Calculated properties

[EV93] Ca2LaGa6 in P-31m, neutral Ga vacancy, 54-atom cell: density of states within about 0.4 eV of the Fermi level = 0.523 states/eV per atom
[PBEsol] tungsten dioxide in No. 60: density of states within about 0.4 eV of the Fermi level = 0.317 states/eV per atom
[vdW-DF3-opt1] La3Se2S in No. 164: density of states within about 0.4 eV of the Fermi level = 0.629 states/eV per atom
[r2SCAN-L] YHfZn6 intermetallic in No. 187: density of states within about 0.4 eV of the Fermi level = 0.425 states/eV per atom
[PBEsol] Ru2Ni3CuAl6 in P4mm, neutral Ni-on-Cu antisite, 48-atom cell: density of states within about 0.4 eV of the Fermi level = 0.452 states/eV per atom
[LDA] molybdenum arsenide Mo3As in No. 223: density of states within about 0.4 eV of the Fermi level = 0.645 states/eV per atom
[rev-vdW-DF2] gold indium antimonide AuInSb in No. 216, silicon at the antimony position, 1 out of 8 (remark: doubtful): density of states within about 0.4 eV of the Fermi level = 0.514 states/eV per atom
[r2SCAN+rVV10] Hf3Zr3IrSb2 in P31m, Mn substituting for Zr, 1 in 9: density of states within about 0.4 eV of the Fermi level = 0.693 states/eV per atom, spin polarisation near the Fermi level = 5.41 %, net spin moment of the cell = 3.453 μB, largest spin moment on one atom = 4.244 μB
[AM05] Cr3C2 in Cmcm, V substituting for Cr (site 1 of 2), 1 in 18: density of states within about 0.4 eV of the Fermi level = 0.751 states/eV per atom
[r2SCAN] NiTeO in No. 129: density of states within about 0.4 eV of the Fermi level = 0.653 states/eV per atom
[GAM] rock-salt indium(III) phosphide in No. 225: density of states within about 0.4 eV of the Fermi level = 0.520 states/eV per atom
[PBEsol] hafnium tungsten titanium oxide HfWTi2O8 in No. 5, neutral hafnium-on-titanium antisite defect, cell size N_atoms = 36: density of states within about 0.4 eV of the Fermi level = 0.511 states/eV per atom, spin polarisation near the Fermi level = 47.68 %, net spin moment of the cell = 4.643 μB, largest spin moment on one atom = 0.468 μB